DFT results

Within r2SCAN+rVV10//rev-vdW-DF2, the H-transfer step from adsorbed CCHCH2CCCH2CH2CHO to the Ir(211) surface, CCHCH2CCCH2CH2CHO* → CCHCH2CCCH2CH2CO* + H* (remark: not checked against measurements) is found to have a ΔEr (each adsorbed species calculated separately) of -0.63 eV. Within rev-vdW-DF2//r2SCAN+rVV10, the reaction MoCl5 → MoCl4* + Cl* at a full inhibitor layer of (dimethylamino)trimethylsilane (bound by SiMe3(NMe2) + H* → SiC3H9* + C2H7N; 3.0 per nm²) on hydroxylated (-111) surface of monoclinic ZrO2, with 4.5 bridging OH groups per nm² (1.33 nm² supercell) (remark: not checked against measurements; in the adsorbed product the ligand only bridges to the surface) is found to have a reaction energy with the products still adsorbed, referenced to the separated reactants of 0.19 eV. Within RPBE//rev-vdW-DF2, the reaction Sc(MeCp)2* → Sc(cyclo[C(CH2)CHCHCHCH])(MeCp)* + H* on Al/Sc-terminated Al3Sc(111) (remark: this method puts whole depositions too far uphill) is found to have a ΔEr (each adsorbed species calculated separately) of 0.13 eV. Within rev-vdW-DF2//r2SCAN+rVV10, the etch step *NiF + *F → NiF2(g) (the Ni is an adatom, and takes F from the terrace) on NiAl(110) with 9.7 F per nm² on its terrace (0.92 nm² cell) (remark: not checked against measurements) is found to have a ΔE_rxn with the product adsorbed in its lowest-energy form found of 0.02 eV. Within rev-vdW-DF2 on r2SCAN+rVV10 geometries, the reaction P-O + H2 → P-H + H-O of one molecule with one P-O bond in P-doped amorphous SiO2 (PSG) with eight Si atoms for every P atom (simulation cell Si32P4O74) (lowest among the bonds of this kind examined) (remark: the same calculation in r2SCAN+rVV10 missed its lab check on reaction energies; the glass is a bond-switching model) is found to have an energy of reaction from the separated gas molecule and glass, negative when energetically favored of -0.09 eV. Within r2SCAN+rVV10//rev-vdW-DF2, the reaction acac* → CH3C(CH)O* + CH3CO* on Si-terminated CoSi2(111) (acac: acetylacetonate) (remark: not checked against measurements) is found to have a ΔEr (each adsorbed species calculated separately) of -0.67 eV. the reaction SiI3N(CH3)2* → SiI2N(CH3)2* + I* on Si-terminated tetragonal WSi2(112) was studied in optB88-vdW//rev-vdW-DF2 (remark: not checked against measurements), where its ΔEr (each adsorbed species calculated separately) equals -1.65 eV. Within r2SCAN+rVV10, the reaction CH3* + H* → CH4(g) (recombinative desorption) at facing atoms of two dimer rows (Si-CH3 and Si-H) on clean Si(001)-(2×1) apart from the reaction site (2.36 nm² surface cell) (remark: not checked against measurements; a bare dimer is flat rather than buckled in some state; a state with two lone dangling bonds may have a lower, spin-polarized form) is found to have an energy change of reaction, final state = separated products of 1.70 eV, an energy change of reaction up to the adsorbed products of 1.65 eV and a desorption energy of the gaseous product of 0.05 eV. the reaction Ru(CH2)Cp(CO)2* → RuCp(CO)2* + CH2* on Ru(0001) was studied in optB88-vdW//rev-vdW-DF2 (remark: this method puts whole depositions too far uphill), where its ΔEr (each adsorbed species calculated separately) equals -0.72 eV. Within rev-vdW-DF2//r2SCAN+rVV10, the etch step (*F)3(*O)2(*OH)HfF → the surface without it + HfF4(g) (HfF4 leaving; once the site has reacted with 4 HF) on bare (001) surface of monoclinic HfO2 (1.06 nm² surface cell) (remark: not checked against measurements; the surface is metastable, as it has a lower form) is found to have a reaction energy with the separated products as the final state of 2.92 eV and a product desorption energy of 2.27 eV. Within rev-vdW-DF2//r2SCAN+rVV10, the reaction MoCl5 → MoCl4* + Cl* at a full inhibitor layer of (dimethylamino)dimethyl(octyl)silane (bound by SiMe2(nOct)(NMe2) + H* → SiC10H23* + C2H7N; 2.7 per nm²), less one molecule per cell, on OH-terminated amorphous Al2O3 (7.2 OH nm⁻²) (1.11 nm² supercell) (remark: not checked against measurements; energies may be too low, as the slab itself rearranged; in the adsorbed product the ligand only bridges to the surface; one patch of a glass that a learned potential made; the slab has a lower form) is found to have a reaction energy with the products still adsorbed, referenced to the separated reactants of -0.75 eV. Within r2SCAN+rVV10//rev-vdW-DF2, the surface reaction Al(N(CH3)2)(Me-amd)(ads) → Al(Me-amd)(ads) + N(CH3)2(ads) on CoAl(110) (Al/Co termination) (Me-amd: N,N'-dimethylacetamidinate) (remark: this method puts whole depositions too far uphill; the slab's lower magnetic state isn't used) is found to have a ΔEr (each adsorbed species calculated separately) of 0.07 eV. Within rev-vdW-DF2, Ti(CH3CH(CH3)O)* → Ti* + CH3CH(CH3)O* on the Al-terminated Al3Ti(110) surface (remark: this method puts whole depositions too far uphill) is found to have a ΔEr (each adsorbed species calculated separately) of 0.66 eV. The reaction Si-C + HF → Si-F + H-C of one molecule with one Si-C bond in hydrogenated amorphous silicon carbonitride (SiCN:H) with 21% H (modelled as Si46N32C26H28) (at one 1.88 Å bond picked as typical, with the attacked Si bonded to 4 C, and the leaving C to 1 H and 3 Si at angles of 92°, 113° and 137° to the bond) was studied in PBE0-D3(BJ) on r2SCAN+rVV10 geometries (remark: the same calculation in r2SCAN+rVV10 missed its lab check on reaction energies; the glass is a bond-switching model; this glass's gap and easiest reactions may be those of defects), where its energy of reaction from the separated gas molecule and glass, negative when energetically favored equals 0.29 eV. Within RPBE//rev-vdW-DF2, the reaction Ti(N(CH3)2)2(NH3)* → Ti(N(CH3)2)2* + NH3* on N/Ti-terminated TiN(100) (remark: this method puts whole depositions too far uphill) is found to have a ΔEr (each adsorbed species calculated separately) of -0.01 eV. Within r2SCAN+rVV10, the reaction Ru(chd)(CO)3 → Ru(chd)(CO)2* + CO (Ru(chd)(CO)3 = tricarbonyl(1,3-cyclohexadiene)ruthenium) on amorphous MoO3 with 4.1 OH per nm² (a model of molybdenum's native oxide) (1.46 nm² cell) (remark: not checked against measurements; one patch of a glass that a learned potential made) is found to have an E(separated products) − E(separated reactants) of 0.09 eV. Within r2SCAN+rVV10//rev-vdW-DF2, the dissociation of adsorbed C2H5 into adsorbed C2H4 and H on the Si/Ti-terminated Ti5Si3(0001) surface (remark: not checked against measurements; run without spin, with rev-vdW-DF2's change with spin added; the program warned about an electronic state) is found to have a ΔEr (each adsorbed species calculated separately) of -0.78 eV. the reaction Rh(acac)(CO)2* + H* → Rh(CO)2* + Hacac* on Rh(111) (Hacac: acetylacetone (enol), acac: acetylacetonate) was studied in optB88-vdW//rev-vdW-DF2 (remark: this method puts whole depositions too far uphill), where its ΔEr (each adsorbed species calculated separately) equals 0.45 eV. the Cl-transfer step from adsorbed Al(CH3)2Cl to the Mo(110) surface, Al(CH3)2Cl* → Al(CH3)2* + Cl* was studied in optB88-vdW//rev-vdW-DF2 (remark: this method puts whole depositions too far uphill), where its ΔEr (each adsorbed species calculated separately) equals -0.41 eV. Within rev-vdW-DF2//r2SCAN+rVV10, the reaction Hf(NMe2)4 → C8H23HfN4* + H* (by C-H scission; Hf(NMe2)4 = tetrakis(dimethylamido)hafnium) at a full inhibitor layer of butanethiol (bound by BuSH → C4H9S* + H*; 5.1 per nm²), less one molecule per cell, on bare C54-TiSi2(001) (1.57 nm² cell) (remark: not checked against measurements; a product has no bond to the surface, and might desorb; the slab has a lower form) is found to have a reaction energy with the products still adsorbed, referenced to the separated reactants of 1.10 eV. Within optB88-vdW//rev-vdW-DF2, the reaction cod* → cyclo[CCH2CH2CHCHCH2CH2CH]* + H* on Al-terminated θ-CuAl2(001) (cod: 1,5-cyclooctadiene) (remark: not checked against measurements) is found to have a ΔEr (each adsorbed species calculated separately) of 0.10 eV. the reaction SiCl2F2* → SiClF2* + Cl* on Si-terminated TaSi2(10-12) was studied in rev-vdW-DF2 (remark: not checked against measurements), where its ΔEr (each adsorbed species calculated separately) equals -0.93 eV. the reaction (CH3)3CNH2* → (CH3)3CNH* + H* on Al-terminated Al3Ta(110) was studied in optB88-vdW//rev-vdW-DF2 (remark: not checked against measurements), where its ΔEr (each adsorbed species calculated separately) equals -0.18 eV. Within r2SCAN+rVV10, the reaction Ta-N + HF → Ta-F + H-N of one molecule with one Ta-N bond in amorphous phase of Ta3N5 (lowest among the bonds of this kind examined) (remark: this method missed its lab check on reaction energies; a learned potential made the glass; the search is unsure in glasses with a metal; the attacked bond doesn't fully break) is found to have an energy of reaction from the separated gas molecule and glass, negative when energetically favored of -1.97 eV.